Relaxed structures from a DFT study of these cases:
- interstitial N in Ni2Al3 (P-3m1)
- off-center N on Al's site in Ni2Al3 (P-3m1)
- interstitial N next to a vacancy of Al in Ni2Al3 (P-3m1)
- off-center N on Ni's site in Ni2Al3 (P-3m1)
- N at a vacancy of Ni near Ni on Al's site in Ni2Al3 (P-3m1)

They can include metastable forms and reference structures, such as a clean host or a free molecule. Learned potentials proposed many of the starting structures, and made any amorphous part.

A periodic cell (Al107NNi72), relaxed in r2SCAN:
180
Lattice="0 0 14.5981 0 13.878 4.866 -12.0187 6.939 -4.866" pbc="T T T"
Al -10.122 8.106 -3.127
Al -9.987 5.77 -1.715
Ni -8.001 4.619 -0.708
Ni -4.009 4.632 -0.719
Ni -9.988 8.079 -0.687
Ni -6.009 8.09 -0.713
Ni -8.022 11.56 -0.714
Ni -10.017 15.048 -0.712
Al -10.059 10.39 -0.105
Al -5.987 3.461 0.018
Al -8.008 6.935 0.008
Al -3.995 6.931 0.012
Al -6.014 10.406 -0.001
Al -8.018 13.876 -0.001
Al -10.02 17.359 0.002
Al 0 0.135 0.131
Ni -3.933 2.309 0.716
Ni -10.022 5.79 0.71
Ni -6.003 5.779 0.711
Ni -8.023 9.26 0.708
Ni -10.016 12.713 0.709
N 0 1.389 1.626
Al -1.897 1.167 1.739
Al -8.012 4.628 1.711
Al -3.987 4.615 1.708
Al 0 4.599 1.745
Al -10.024 8.106 1.719
Al -6.012 8.094 1.708
Al -1.998 8.093 1.709
Al -8.029 11.56 1.705
Al -4.008 11.564 1.71
Al -10.016 15.033 1.711
Al -6.018 15.027 1.706
Al -8.006 18.498 1.709
Ni 0 2.328 3.172
Al -10.015 5.786 3.154
Al -5.999 5.777 3.151
Al -2.002 5.801 3.155
Al -8.013 9.251 3.152
Al -4.005 9.251 3.152
Al -10.021 12.723 3.153
Al -6.013 12.714 3.152
Al -8.008 16.192 3.158
Ni -2.062 15.015 4.12
Ni -8.011 4.624 4.155
Ni -3.997 4.621 4.152
Ni 0 4.654 4.158
Ni -10.011 8.095 4.157
Ni -6.008 8.094 4.151
Ni -2.002 8.109 4.154
Ni -8.015 11.565 4.152
Ni -4.009 11.559 4.151
Ni 0 11.604 4.171
Ni -10.014 15.037 4.155
Ni -6.004 15.034 4.158
Al 0 0.031 4.814
Al -1.959 3.451 4.761
Al -6.005 3.467 4.865
Al -8.009 6.936 4.862
Al -4.001 6.937 4.865
Al 0 6.941 4.863
Al -10.017 10.409 4.865
Al -6.01 10.406 4.866
Al -1.998 10.42 4.868
Al -8.013 13.88 4.868
Al -4.017 13.866 4.886
Al -10.014 17.353 4.866
Ni -3.995 2.321 5.574
Ni 0 2.317 5.601
Ni -10.015 5.786 5.577
Ni -6.004 5.78 5.574
Ni -2.002 5.774 5.575
Ni -8.011 9.25 5.574
Ni -4.003 9.25 5.578
Ni 0 9.251 5.58
Ni -10.018 12.724 5.576
Ni -6.016 12.718 5.576
Ni -2.011 12.732 5.568
Ni -8.006 16.193 5.579
Al -1.994 1.167 6.585
Al -8.011 4.625 6.576
Al -3.989 4.621 6.571
Al 0 4.616 6.575
Al -10.024 8.107 6.575
Al -6 8.088 6.572
Al -2.003 8.094 6.577
Al -8.02 11.565 6.576
Al -4.012 11.559 6.575
Al 0 11.577 6.58
Al -10.014 15.044 6.574
Al -5.998 15.037 6.577
Al -4.006 2.312 8.018
Al 0 2.315 8.026
Al -10.023 5.792 8.022
Al -6.006 5.775 8.018
Al -1.998 5.784 8.019
Al -7.981 9.252 8.011
Al -4.011 9.253 8.024
Al 0 9.258 8.02
Al -10.019 12.743 8.016
Al -6.012 12.717 8.02
Al -2.031 12.709 8.017
Al -8.006 16.188 8.02
Al -4 16.177 8.016
Ni -4.003 4.626 9.018
Ni 0 4.631 9.026
Ni -9.957 8.076 8.986
Ni -6.015 8.095 9.024
Ni -2.004 8.098 9.021
Ni -8.01 11.571 9.013
Ni -4.018 11.558 9.024
Ni 0 11.578 9.014
Ni -10.016 15.039 9.021
Ni -6.01 15.029 9.019
Ni -2.03 15.018 9.045
Al -10.035 10.396 9.598
Al 0 0.003 9.73
Al -2.002 3.47 9.731
Al -4.006 6.941 9.734
Al 0 6.943 9.736
Al -6.032 10.4 9.75
Al -2.005 10.414 9.732
Al -8.024 13.87 9.744
Al -4.011 13.874 9.74
Al -10.014 17.351 9.736
Al -8.002 6.927 9.752
Ni 0 2.314 10.445
Ni -10.008 5.793 10.434
Ni -6.003 5.779 10.442
Ni -2.001 5.785 10.442
Ni -8.085 9.248 10.449
Ni -4.012 9.254 10.445
Ni 0 9.259 10.443
Ni -10.036 12.678 10.446
Ni -6.016 12.718 10.443
Ni -1.997 12.729 10.442
Ni -8.013 16.186 10.44
Al -1.994 1.168 11.441
Al -3.999 4.626 11.442
Al -6.02 8.098 11.443
Al -2.004 8.105 11.44
Al -8.032 11.554 11.44
Al -4.006 11.567 11.444
Al 0 11.578 11.439
Al -10.021 15.032 11.441
Al -6.007 15.033 11.44
Al 0 4.607 11.456
Al 0 2.289 12.948
Al -6.007 5.778 12.886
Al -1.999 5.804 12.882
Al -8.019 9.238 12.882
Al -4.012 9.249 12.886
Al 0 9.258 12.887
Al -10.017 12.74 12.887
Al -6.019 12.716 12.883
Al -2.003 12.725 12.886
Al -8.014 16.19 12.884
Ni 0 4.64 13.897
Ni -2.002 8.1 13.887
Ni -4.007 11.563 13.887
Ni 0 11.566 13.887
Ni -6.011 15.033 13.883
Ni -2.007 15.034 13.889
Ni -8.009 18.498 13.883
Al -1.984 3.457 14.464
Al 0 6.948 14.607
Al -2.005 10.412 14.602
Al -4.01 13.875 14.594
Al -6.009 17.345 14.598
Ni -1.983 5.739 15.312
Ni -4.006 9.247 15.306
Ni 0 9.261 15.311
Ni -6.015 12.719 15.307
Ni -2.004 12.725 15.309
Ni -8.016 16.189 15.31
Ni -4.008 16.189 15.306
Al 0 11.575 16.314
Al -4.037 16.191 17.743
Al 0 9.271 17.757
Al -1.995 12.731 17.754

A periodic cell (Al107NNi72), relaxed in r2SCAN:
180
Lattice="0 0 14.5981 0 13.878 4.866 -12.0187 6.939 -4.866" pbc="T T T"
Al -8.02 4.629 -3.151
Al -10.135 8.157 -3.104
Al -10.02 5.798 -1.708
Ni -11.922 9.308 -1.723
Ni -4.014 4.636 -0.718
Ni -10.022 8.078 -0.683
Ni -6.008 8.091 -0.708
Ni -8.01 11.567 -0.716
Ni -10.018 15.038 -0.708
Ni -12.013 18.493 -0.718
Al -10.034 10.398 -0.115
Al -8.019 6.939 0.003
Al -4.002 6.935 0.011
Al -6.013 10.407 -0.004
Al -8.016 13.876 -0.004
Al -10.017 17.353 0.011
Ni -4.019 2.333 0.673
Ni -10.029 5.795 0.716
Ni -6.009 5.777 0.713
Ni -11.973 9.278 0.742
Ni -8.019 9.255 0.709
Ni -10.017 12.715 0.709
Al -1.882 1.227 1.694
Al -3.99 4.589 1.715
Al -10.014 8.107 1.728
Al -6.015 8.088 1.712
Al -2.004 8.088 1.715
Al -12.008 11.561 1.728
Al -8.027 11.557 1.704
Al -4.012 11.562 1.708
Al -10.025 15.033 1.712
Al -6.014 15.031 1.708
Al -0.007 4.492 1.762
Al -10.014 5.789 3.158
Al -5.988 5.764 3.153
Al -1.992 5.771 3.158
Al -4.009 9.243 3.153
Al -8.006 9.251 3.158
Al -10.013 12.727 3.158
Al -6.015 12.718 3.152
Al -8.022 16.193 3.153
Ni -2.02 15.025 4.149
Ni -3.96 4.549 4.15
Ni -8.013 4.627 4.156
Ni -0.018 4.629 4.183
Ni -10.01 8.096 4.168
Ni -6.001 8.084 4.153
Ni -2.005 8.09 4.154
Ni -12.016 11.57 4.168
Ni -8.013 11.565 4.155
Ni -4.009 11.563 4.15
Ni -10.021 15.048 4.153
Ni -6.013 15.033 4.15
Ni -8.018 18.505 4.154
Al -0.056 0.099 4.837
Al -1.946 3.371 4.837
Al -12.016 6.941 4.871
Al -8.005 6.935 4.862
Al -3.996 6.907 4.855
Al -0.003 6.933 4.869
Al -10.014 10.409 4.869
Al -6.009 10.402 4.865
Al -2.006 10.4 4.857
Al -8.018 13.881 4.865
Al -4.005 13.879 4.875
Al -6.018 17.349 4.857
Al -10.038 17.372 4.855
Ni -1.992 12.7 5.539
Ni -4.037 2.362 5.614
Ni -10.011 5.782 5.581
Ni -6.001 5.773 5.575
Ni -1.999 5.764 5.582
Ni -8.009 9.248 5.58
Ni -4.007 9.237 5.574
Ni -12.015 9.254 5.582
Ni -0.005 9.255 5.579
Ni -10.018 12.726 5.58
Ni -6.007 12.723 5.579
Ni -8.025 16.198 5.574
Al -1.995 1.161 6.53
Al -3.995 4.64 6.583
Al -10.011 8.095 6.586
Al -6.004 8.089 6.576
Al -2.005 8.086 6.578
Al -4.011 11.539 6.569
Al -12.017 11.569 6.586
Al -8.011 11.566 6.58
Al -0.024 11.598 6.581
Al -10.019 15.043 6.576
Al -6.034 15.043 6.569
Al -12.002 18.507 6.583
Al -8.022 18.507 6.578
Al -3.984 2.308 8.028
Al -0.011 2.307 8.023
Al -10.007 5.782 8.026
Al -6.014 5.784 8.024
Al -1.997 5.78 8.024
Al -8.008 9.247 8.025
Al -4.009 9.25 8.024
Al -0.006 9.28 8.019
Al -10.018 12.728 8.025
Al -5.996 12.729 8.021
Al -2.098 12.781 7.992
Al -4.002 16.079 7.992
Al -8.015 16.19 8.024
N -2.754 14.601 8.105
Ni -2 1.158 9.022
Ni -8.013 4.631 9.026
Ni -4.004 4.627 9.024
Ni -10.014 8.094 9.031
Ni -6.015 8.096 9.023
Ni -2.003 8.094 9.022
Ni -8.01 11.567 9.018
Ni -4.001 11.571 9.033
Ni -0.044 11.643 9.016
Ni -10.018 15.03 9.023
Ni -6.001 15.036 9.033
Ni -12.017 18.505 9.024
Al -3.847 13.97 9.602
Al -6.011 3.471 9.736
Al -2 3.47 9.737
Al -4.007 6.942 9.732
Al 0 6.947 9.728
Al -10.014 10.409 9.72
Al -6.01 10.416 9.741
Al -2.008 10.401 9.719
Al -8.006 13.874 9.741
Al -10.014 17.346 9.732
Al -6.018 17.346 9.719
Al -8.022 6.947 9.765
Al -12.017 13.865 9.765
Ni -4.01 2.316 10.445
Ni -6.01 5.784 10.445
Ni -2.001 5.787 10.447
Ni -8.021 9.257 10.449
Ni -4.011 9.253 10.447
Ni -0.005 9.264 10.441
Ni -10.016 12.711 10.449
Ni -5.971 12.744 10.428
Ni -12.017 16.189 10.445
Ni -8.014 16.187 10.447
Ni -10.025 5.794 10.451
Ni -1.976 12.67 10.48
Al -4.005 4.631 11.444
Al -6.007 8.1 11.445
Al -2.006 8.1 11.445
Al -8.008 11.568 11.444
Al -3.996 11.583 11.443
Al -10.01 15.034 11.445
Al -5.988 15.035 11.443
Al -12.014 18.503 11.444
Al -8.011 18.499 11.445
Al -0.002 2.312 12.88
Al -6.015 5.788 12.887
Al -1.999 5.79 12.892
Al -8.014 9.233 12.882
Al -0.001 9.247 12.89
Al -4.006 9.252 12.888
Al -10.032 12.73 12.882
Al -6.005 12.724 12.88
Al -1.997 12.743 12.894
Al -12.017 16.183 12.887
Al -8.012 16.191 12.888
Ni -0.001 4.628 13.897
Ni -1.999 8.092 13.892
Ni -4.005 11.565 13.886
Ni -6.008 15.036 13.886
Al -2.013 3.473 14.567
Al -2.003 10.407 14.602
Al -4.005 13.879 14.6
Ni -0.012 2.306 15.268
Ni -1.998 5.769 15.317
Ni -4.009 9.251 15.309
Ni -6.012 12.72 15.307
Ni -2.003 12.717 15.311
Ni -8.014 16.189 15.309
Al -2.007 15.032 16.305
Al -2.009 12.714 17.738
Al -4.015 16.19 17.738
Al -0.002 13.867 19.433

A periodic cell (Al107NNi72), relaxed in r2SCAN:
180
Lattice="0 0 14.5981 0 13.878 4.866 -12.0187 6.939 -4.866" pbc="T T T"
Al -10.138 8.177 -3.112
Al -10.013 5.797 -1.722
Ni -9.894 8.04 -0.752
Ni -4.01 4.631 -0.717
Ni -6.008 8.095 -0.711
Ni -8.037 11.56 -0.723
Ni -10.01 15.052 -0.718
Al -10.128 10.346 -0.283
Al -7.989 6.922 0.034
Al -4.002 6.942 0.005
Al -6.041 10.401 0.008
Al -8.024 13.867 0.003
Al -10.013 17.36 0.01
Ni -4.003 2.313 0.708
Ni -10.035 5.813 0.695
Ni -5.998 5.779 0.711
Ni -8.107 9.26 0.705
Ni -10.028 12.672 0.698
Al -3.989 4.621 1.709
Al -10.119 8.076 1.72
Al -6.031 8.107 1.71
Al -2.007 8.114 1.701
Al -8.036 11.542 1.696
Al -4.017 11.56 1.711
Al -10.026 15.022 1.705
Al -6.021 15.031 1.709
Al -8.011 18.501 1.71
Al -1.881 1.238 1.754
Al 0 4.492 1.762
Al -1.994 5.824 3.131
Al -8.049 9.238 3.148
Al -6.02 12.718 3.15
Ni 0 2.318 3.185
Al -10.001 5.785 3.159
Al -5.998 5.776 3.151
Al -4.015 9.249 3.152
Al -9.991 12.722 3.153
Al -8.021 16.191 3.152
Ni -3.982 4.621 4.143
Ni -6.011 8.091 4.15
Ni -2.008 8.113 4.148
Ni -10.021 15.045 4.15
Ni -8.002 4.621 4.155
Ni 0 4.722 4.154
Ni -9.989 8.086 4.2
Ni -8.015 11.56 4.151
Ni -4.01 11.568 4.156
Ni 0 11.565 4.153
Ni -6.012 15.033 4.152
Ni -2.012 15.034 4.165
Ni -8.011 18.498 4.152
Al -1.891 3.407 4.583
Al 0 6.981 4.846
Al 0 0.331 4.887
Al -5.977 3.462 4.874
Al -7.998 6.93 4.878
Al -3.995 6.928 4.869
Al -10.008 10.402 4.882
Al -6.009 10.405 4.859
Al -2.006 10.421 4.876
Al -8.018 13.881 4.864
Al -4.003 13.883 4.888
Al -6.009 17.344 4.871
Al -10.027 17.368 4.864
Ni -3.911 2.321 5.571
Ni -1.991 5.733 5.564
Ni -10.008 5.778 5.585
Ni -5.997 5.775 5.575
Ni -4.002 9.245 5.572
Ni -8.001 9.251 5.582
Ni 0 9.272 5.578
Ni -10.023 12.718 5.568
Ni -6.013 12.722 5.574
Ni -2.001 12.735 5.579
Ni -8.021 16.195 5.576
N 0 1.537 6.453
Al -1.9 1.137 6.586
Al -8.001 4.621 6.577
Al -3.982 4.603 6.562
Al 0 4.759 6.562
Al -10.002 8.091 6.599
Al -5.998 8.092 6.575
Al -1.993 8.083 6.571
Al -8.011 11.565 6.575
Al -4.008 11.562 6.576
Al 0 11.591 6.582
Al -10.021 15.039 6.571
Al -6.026 15.029 6.569
Al -8.019 18.506 6.574
Al -3.97 2.299 8.014
Al -10.008 5.78 8.026
Al -5.999 5.779 8.016
Al -2.027 5.783 8.019
Al -8.002 9.25 8.023
Al -3.998 9.252 8.018
Al 0 9.285 8.022
Al -10.021 12.727 8.014
Al -6.007 12.719 8.019
Al -2.006 12.736 8.01
Al -8.01 16.194 8.02
Al -4.048 16.18 7.998
Al 0 2.282 8.134
Ni -8.009 4.629 9.022
Ni -4.003 4.621 9.017
Ni 0 4.591 8.969
Ni -10.007 8.095 9.031
Ni -6.007 8.094 9.018
Ni -1.998 8.106 9.016
Ni -8.009 11.57 9.015
Ni -4.008 11.559 9.018
Ni 0 11.639 9.033
Ni -10.016 15.037 9.015
Ni -6.01 15.034 9.021
Ni -2.124 14.979 8.98
Al -2.011 3.463 9.748
Al -4.001 6.942 9.731
Al 0 6.935 9.707
Al -10.011 10.415 9.711
Al -6.01 10.405 9.737
Al -1.992 10.429 9.73
Al -8.016 13.881 9.737
Al -10.011 17.35 9.727
Al -8.015 6.944 9.754
Al -4.03 13.861 9.766
Ni -10.017 5.796 10.445
Ni -6.005 5.783 10.44
Ni -1.996 5.779 10.434
Ni -8.016 9.252 10.44
Ni -3.997 9.256 10.442
Ni 0 9.257 10.441
Ni -10.021 12.722 10.435
Ni -6.021 12.718 10.443
Ni -1.984 12.752 10.427
Ni -8 16.196 10.441
Ni 0 2.302 10.479
Al -4.008 4.626 11.441
Al 0 4.628 11.43
Al -5.993 8.09 11.435
Al -1.998 8.1 11.437
Al -8.03 11.56 11.441
Al -4 11.566 11.44
Al 0 11.61 11.437
Al -5.988 15.046 11.442
Al -10.012 15.053 11.433
Al 0 2.317 12.883
Al -6.011 5.78 12.885
Al -1.997 5.788 12.88
Al -7.971 9.241 12.864
Al -4.008 9.255 12.886
Al 0 9.266 12.881
Al -6.021 12.715 12.883
Al -2.018 12.724 12.891
Al -10.025 12.763 12.863
Al -8.004 16.188 12.884
Ni 0 4.636 13.891
Ni -2.002 8.098 13.881
Ni -4.017 11.56 13.887
Ni 0 11.573 13.883
Ni -6.008 15.03 13.882
Ni -2.03 15.025 13.932
Al 0 0.001 14.575
Al -2.008 3.476 14.577
Al 0 6.937 14.621
Al -2.008 10.411 14.593
Al -4.021 13.869 14.61
Al 0 13.867 14.633
Al -6.01 17.344 14.591
Ni 0 2.32 15.244
Ni -1.998 5.783 15.301
Ni -4.019 9.257 15.307
Ni 0 9.259 15.304
Ni -6.021 12.714 15.307
Ni -2.011 12.717 15.317
Ni -8.017 16.184 15.305
Ni -4.018 16.19 15.314
Al 0 11.566 16.31
Al -2.017 15.03 16.331
Al 0 9.263 17.749
Al -2.011 12.719 17.758
Al -4.017 16.189 17.755
